Computed values

compound; case; functional; remark; result
wz-AlN:Ca,Ti with 16.7% Ca and 16.7% Ti as percentages of all cation sites; (0001) film, -2% biaxial strain, one Al32Ca8Ti8N48 SQS; PBEsol; the same calculation in r2SCAN+rVV10 missed its lab check; "ordinary component of the high-frequency dielectric tensor, E ⊥ c 5.65; ε_∞,∥ 5.88"
gas-phase reaction TaF4(OiPr) → TaHF4 + Me2CO; -; r2SCAN-D4//PBE0-D3(BJ); not checked against measurements; reaction enthalpy at 298 K 218.7 kJ/mol
InGaZnO4 (R3m) with Ca on 11.1% of the Zn sites (1.4×10²¹ cm⁻³); crystal with Ga and Zn in separate layers, periodic array of neutral dopants, at the undoped r2SCAN lattice, no spin-orbit coupling; TASK on r2SCAN geometries; not checked against measurements; free-carrier-to-dopant ratio n_free/N_dop (carriers in host bands) 0.00
amorphous Ga2O3; "O atom (bonded to 3 Ga; 2.91 Å from the defect) at interstitial H (charge -1; as H on metal; nearest metals Ga at 1.6 Å, Ga at 2.1 Å, Ga at 2.8 Å, Ga at 2.8 Å and Ga at 3.5 Å)"; LAK on r2SCAN geometries; "such values missed their lab check; a learned potential made the glass; usually not the lowest form at this charge"; ¹⁷O C_Q 4.54 MHz
TiO2 in the rutile structure with Y on 2 of the Ti sites and H on 2 of the interstitial sites in 8 formula units; lowest arrangement found, stress-free, space group Ima2; DD-PBE0 on r2SCAN+rVV10 geometries; not checked against measurements; calculated band gap 4.07 eV
one indium atom on free-standing monolayer 1H-MoTe2 with one molybdenum vacancy; where the adatom comes to rest; r2SCAN+rVV10; this method missed its lab check; perpendicular distance from the mid-plane of the sheet 3.99 Å
a-InGaZnO4 (low density, 5.24 g/cc); "In atom (bonded to 5 O and 1 H; to 5 O without the defect; 1.90 Å from the defect) at interstitial H (charge -1; as H on metal; nearest metals Zn at 1.8 Å, In at 1.9 Å, Zn at 2.7 Å, Ga at 2.7 Å and In at 2.8 Å)"; LAK on r2SCAN geometries; "such values missed their lab check, which had only other elements; a learned potential made the glass; usually not the lowest form at this charge; includes a lasting rearrangement of the glass; the sign means little, as η is near 1"; ¹¹⁵In nuclear quadrupole coupling constant (C_Q) 185 MHz
surface-bound OH on the Al-terminated (001) plane of theta-phase CuAl2; surface cell area 1.46 nm²; rev-vdW-DF2; -; "work function at an adsorbate density of 0.7 nm⁻² 3.85 eV; average Bader charge per adsorbate at a coverage of 0.7 nm⁻² -0.97 e"
Pca2₁ ZrO2 with 9.38% Ca on cation sites, compensated by vacancies on 4.69% of O sites; fully relaxed, one Zr29Ca3O61 SQS, lowest unconstrained polarization switching pathway found for 32 f.u.; HSE06 on r2SCAN+rVV10 geometries; the polar phase is strongly distorted; calculated band gap (at the transition state) 5.04 eV
AlH(CH3)I adsorbed on the (110) facet of Al3Ti with Al as the terminating layer; -; rev-vdW-DF2; -; "vibrational zero-point energy change accompanying adsorption 0.02 eV; net atoms-in-molecules (AIM) charge of the adsorbate -0.98 e; work function shift on adsorption at 1 adsorbate per 1.4 nm² 0.23 eV; highest harmonic vibrational frequency of the adsorbate 3011 1/cm"
Ga,Nb-codoped polar orthorhombic ZrO2 (Pca2₁) with 3.12% Ga and 3.12% Nb on the cation sites; zero stress, one Zr30GaNbO64 SQS supercell, coherent switching, oxygen moving across the cation planes, Pbcm pathway; LDA; not checked against measurements; "energy barrier for polarization reversal 125.1 meV per formula unit; reaction energy of polarization switching, E_final − E_initial, without dopant rearrangement -0.8 meV per formula unit; P_s = ΔP/2 along the c axis 68.5 μC cm⁻²"
amorphous oxide with a metal composition of In:Ga:Zn = 2:1:1; Zn atom (bonded to 6 O at 2.01 to 2.22 Å), sample 2, generated by quenching, no defect introduced; LAK on r2SCAN geometries; "such values missed their lab check; a learned potential made the glass"; ⁶⁷Zn quadrupolar coupling constant C_Q 15.2 MHz
amorphous HfO2 with 6.7 OH/nm²; C6H6 adsorbed, 1.19 nm² supercell; transition-state theory on r2SCAN+rVV10; "not checked against measurements; one patch of a glass that a learned potential made"; "activation energy of non-dissociative desorption at 250 °C (Arrhenius) 0.62 eV; log10 of the attempt frequency for molecular desorption in s⁻¹ at 250 °C 15.1; decadic logarithm of the molecular desorption rate constant in s⁻¹ at 150 °C 7.7; decadic logarithm of the molecular desorption rate constant in s⁻¹ at 250 °C 9.1; decadic logarithm of the molecular desorption rate constant in s⁻¹ at 350 °C 10.1; decadic logarithm of the molecular desorption rate constant in s⁻¹ at 450 °C 10.7"
Σ31 (7-32)[11-2] symmetric tilt grain boundary in CsCl-type RuAl; -; LAK + Landauer transport; the same calculation in r2SCAN missed its lab check on pure metals' clean boundaries; "area-specific resistance 0.863 fΩ m²; electron reflection coefficient R (mean) 53.6 %; areal Landauer conductance 0.6209 ×10¹⁵ S/m²"
low-cristobalite SiO2(101) carrying 4.9 single (Q³) SiOH groups per 100 Å²; "reaction O-SiHCl2* + H → O-SiCl2* + H2 (hydrogen abstraction by a radical; following O-H* + SiHCl3 → O-SiHCl2* + HCl; the grafted Si is bonded to one O of the surface), 1.63 nm² supercell"; r2SCAN+rVV10; -; "calculated E_gap (thin slab, incl. surface states, before reaction) 6.71 eV; calculated thin-slab band gap including surface states at the transition state 3.51 eV; calculated band gap of the thin slab after the reaction step (surface states included, any gas-phase product removed) 2.59 eV"
surface decomposition of SiHF* to SiH* + F* on the Si termination of NbSi2(10-12); -; rev-vdW-DF2; the surface itself rearranges; "d(F–Si) at the transition state for the bond being cleaved 2.25 Å; rigid-slab imaginary frequency at the first-order saddle point, given as a positive number 144 1/cm; net adsorbate charge at the transition state from Bader analysis -0.65 e; ΔE_ZPE‡ for the forward reaction -0.03 eV"
amorphous oxide of Ga and Zn in the atomic ratio 1:5; "O atom (bonded to 4 Zn; 2.96 Å from the defect) at interstitial H (charge -1; as H on metal; nearest metals Zn at 1.6 Å, Zn at 2.7 Å, Zn at 2.8 Å, Zn at 3.0 Å and Zn at 3.2 Å)"; r2SCAN; "not checked against measurements; a learned potential made the glass; usually not the lowest form at this charge; includes a lasting rearrangement of the glass; without the cell's charged background, about 0.2 eV higher per unit of positive charge; with the core hole its sign may differ"; "O 1s XPS binding energy shift (initial-state approximation) referenced to the mean of all O sites in the defect-free film 0.11 eV; ΔE_B(O 1s, initial state) with respect to the same site in the defect-free cell -0.14 eV"
aqueous cleavage of the Ge-O bond of Ge(OH)3-OSi(OH)3 (a cluster model of SiGe's oxide) by H2O2 (keeping its O-O bond); associative attack at 1 molar etchant, with 3 more water molecules included explicitly; ωB97M-V/C-PCM//B3LYP-D4; "this method missed its lab check; the change with temperature is unreliable"; per-bond log10 TST rate (rate in s⁻¹) for 1 M etchant at T = 80 °C 3.3
splitting of a free SiI4 molecule into neutral SiI3 and I fragments; -; r2SCAN-D4//ωB97X-D3(BJ); not checked against measurements; 0 K bond dissociation energy 2.65 eV
conversion of [Ge(H2PO4)(OH)3(H2O)] to [Ge(H2PO4)2(OH)2(H2O)] in water with uptake of H3PO4 and release of H2O; ligand, in any protonation state: phosphate; r2SCAN-D4/SMD//B3LYP-D4 with 12 explicit outer waters; "not checked against measurements, and ωB97M-V/SMD's mean absolute error on binding constants is 1.8 log units; a species may have a lower form"; log K value for the reaction at 25 °C 2.4
La,Ta-codoped polar orthorhombic ZrO2 (Pca2₁) with 6.25% La and 6.25% Ta on the cation sites; zero stress, one Zr28La2Ta2O64 SQS supercell, coherent switching, oxygen moving across the cation planes, Pbcm pathway; r2SCAN+rVV10; -; "mean anion displacement between the two polarization states, relative to the cations 0.716 Å; effective charge per anion over the polarisation reversal path -2.02 e"
amorphous oxide of In and Zn in the atomic ratio 1:3; O atom (bonded to 2 In and 2 Zn at 1.99 to 2.20 Å), sample 1, generated by quenching, no defect introduced; r2SCAN; "such values missed their lab check; a learned potential made the glass"; "¹⁷O C_Q 2.21 MHz; η (EFG) 0.81"
zinc-blende GaAs; boron-vacancy pair (B_Ga–Vac_As), lowest-energy structure taken separately for each charge; HSE06; a charge isn't stable at this strain; ε(+3/+1) − E_VBM at -2% (001) biaxial strain, lowest-energy orientation -0.139 eV
SiO2:N on Si(001); Si dangling bond (backed by three Si, a model of the Pb1 centre) with added F near the interface, 0.6 angstroms inside the silicon from interface 2; HSE06; one site in one model; "net spin magnetic moment in charge state 0 0.00 μB; nearest-neighbor distance of the F atom, to Si, charge state 0 1.61 Å; partial charge of the fluorine atom from intrinsic atomic orbitals, charge state 0 -0.54 e"